First-principles data

Task: estimate the RPBE ΔSCF on r2SCAN+rVV10 geometries result for a surface Co atom (bonded to H and 7 Si; 0.6 Å below the adsorbate-free surface's top heavy atom) beside reacted SiH3(NiPr2) (split into C6H16NSi (on Co and Si) and H (on Co and Si)) on Si-terminated bare CoSi2(111) surface (outermost trilayer Si-Co-Si) (at a coverage of 0.91/nm²) (remark: its lab check passed, but had no case like this; its calibration, in a metal, may not carry over; other products may be lower).
Answer: core-level Co 2p3/2 binding energy (from the Fermi level, calibrated to one measured line) 778.53 eV

Task: estimate the r2SCAN ΔSCF on r2SCAN+rVV10 geometries result for a surface Co atom (bonded to 9 Co, and to 2 C of the adsorbate; 0.2 Å above the adsorbate-free surface's top heavy atom) beside intact adsorbed acetylacetone (enol) on bare Co(0001) (coverage 1.19 per nm²) (remark: its lab check passed, but had no case like this; its calibration, in a metal, may not carry over; about the mean of a spin-split line).
Answer: core-level Co 2p3/2 binding energy (from the Fermi level, calibrated to one measured line) 778.35 eV